Calculated properties

1. gaseous AlCl, name: aluminium monochloride: binary-encounter-Bethe (BEB) theory on G0W0 levels//ωB97X-D3(BJ) (remark: not checked against measurements) position of the maximum in the electron ionisation cross-section 56 eV
2. gaseous ZnCl2(thf), name: dichloro(tetrahydrofuran)zinc: binary-encounter-Bethe (BEB) theory on G0W0 levels//ωB97X-D3(BJ) (remark: not checked against measurements) position of the maximum in the electron ionisation cross-section 80 eV
3. gaseous NBr2, name: nitrogen dibromide: binary-encounter-Bethe (BEB) theory on G0W0 levels//ωB97X-D3(BJ) (remark: not checked against measurements) position of the maximum in the electron ionisation cross-section 66 eV
4. gaseous dmamp, name: 1-dimethylamino-2-methyl-2-propoxyl radical: binary-encounter-Bethe (BEB) theory on G0W0 levels//ωB97X-D3(BJ) (remark: not checked against measurements) position of the maximum in the electron ionisation cross-section 76 eV
5. gaseous Si(OEt)3, name: triethoxosilicon: binary-encounter-Bethe (BEB) theory on G0W0 levels//ωB97X-D3(BJ) (remark: not checked against measurements) position of the maximum in the electron ionisation cross-section 78 eV
6. gaseous BiPh2, name: diphenylbismuth: binary-encounter-Bethe (BEB) theory on G0W0 levels//ωB97X-D3(BJ) (remark: not checked against measurements) position of the maximum in the electron ionisation cross-section 66 eV
7. gaseous Si(SiMe3)F3, name: trifluoro(trimethylsilyl)silane: binary-encounter-Bethe (BEB) theory on G0W0 levels//ωB97X-D3(BJ) (remark: not checked against measurements) position of the maximum in the electron ionisation cross-section 82 eV
8. gaseous SnF(OH), name: fluoro(hydroxo)tin: binary-encounter-Bethe (BEB) theory on G0W0 levels//ωB97X-D3(BJ) (remark: not checked against measurements) position of the maximum in the electron ionisation cross-section 84 eV
9. gaseous Ga(OiPr)2, name: diisopropoxogallium: binary-encounter-Bethe (BEB) theory on G0W0 levels//ωB97X-D3(BJ) (remark: not checked against measurements) position of the maximum in the electron ionisation cross-section 78 eV
10. gaseous AlH3(AsH3), name: (arsine)trihydridoaluminium: binary-encounter-Bethe (BEB) theory on G0W0 levels//ωB97X-D3(BJ) (remark: not checked against measurements) position of the maximum in the electron ionisation cross-section 56 eV
11. gaseous C2HCl3, name: trichloroethylene: binary-encounter-Bethe (BEB) theory on G0W0 levels//ωB97X-D3(BJ) (remark: not checked against measurements) position of the maximum in the electron ionisation cross-section 71 eV
12. gaseous SiH(NHtBu)2, name: bis(tert-butylamido)hydridosilicon: binary-encounter-Bethe (BEB) theory on G0W0 levels//ωB97X-D3(BJ) (remark: not checked against measurements) position of the maximum in the electron ionisation cross-section 71 eV
13. gaseous InH2(SMe), name: dihydrido(methanethiolato)indium: binary-encounter-Bethe (BEB) theory on G0W0 levels//ωB97X-D3(BJ) (remark: not checked against measurements) position of the maximum in the electron ionisation cross-section 66 eV
14. gaseous SbFCl, name: chlorofluoroantimony: binary-encounter-Bethe (BEB) theory on G0W0 levels//ωB97X-D3(BJ) (remark: not checked against measurements) position of the maximum in the electron ionisation cross-section 71 eV
15. gaseous MgCl(OEt), name: chloro(ethoxo)magnesium: binary-encounter-Bethe (BEB) theory on G0W0 levels//ωB97X-D3(BJ) (remark: not checked against measurements) position of the maximum in the electron ionisation cross-section 71 eV
16. gaseous TeO3, name: tellurium trioxide: binary-encounter-Bethe (BEB) theory on G0W0 levels//ωB97X-D3(BJ) (remark: not checked against measurements) position of the maximum in the electron ionisation cross-section 88 eV
17. gaseous In(dmae), name: (2-dimethylaminoethoxo)indium: binary-encounter-Bethe (BEB) theory on G0W0 levels//ωB97X-D3(BJ) (remark: not checked against measurements) position of the maximum in the electron ionisation cross-section 76 eV
18. gaseous ZnEt2(thf), name: diethyl(tetrahydrofuran)zinc: binary-encounter-Bethe (BEB) theory on G0W0 levels//ωB97X-D3(BJ) (remark: not checked against measurements) position of the maximum in the electron ionisation cross-section 78 eV
19. gaseous AlMeCl, name: chloro(methyl)aluminium: binary-encounter-Bethe (BEB) theory on G0W0 levels//ωB97X-D3(BJ) (remark: not checked against measurements) position of the maximum in the electron ionisation cross-section 62 eV
20. gaseous P(CF3), name: (trifluoromethyl)phosphorus: binary-encounter-Bethe (BEB) theory on G0W0 levels//ωB97X-D3(BJ) (remark: not checked against measurements) position of the maximum in the electron ionisation cross-section 95 eV
21. gaseous InHEt, name: ethylhydridoindium: binary-encounter-Bethe (BEB) theory on G0W0 levels//ωB97X-D3(BJ) (remark: not checked against measurements) position of the maximum in the electron ionisation cross-section 69 eV
22. gaseous Zn(iPr)2, name: diisopropylzinc: binary-encounter-Bethe (BEB) theory on G0W0 levels//ωB97X-D3(BJ) (remark: not checked against measurements) position of the maximum in the electron ionisation cross-section 75 eV
23. gaseous Sb2, name: diantimony: binary-encounter-Bethe (BEB) theory on G0W0 levels//ωB97X-D3(BJ) (remark: not checked against measurements) position of the maximum in the electron ionisation cross-section 44 eV
24. gaseous Ge(O)H, name: hydridooxogermanium: binary-encounter-Bethe (BEB) theory on G0W0 levels//ωB97X-D3(BJ) (remark: not checked against measurements) position of the maximum in the electron ionisation cross-section 71 eV